DFT results

hybrid DFT (HSE06) run on β-Si3N4 [P63/m], complex of C substituting for Si and a Si monovacancy, charge 0, spin 1, about C1 symmetry, nucleus: N with 1 N at 1.37 Å and 2 Si at 1.84 to 1.85 Å, 3.71 Å from the atom with the most spin (remark: the ground state is unsure) finished: spin-up minus spin-down p occupation in the atom's PAW sphere = 0.275 electrons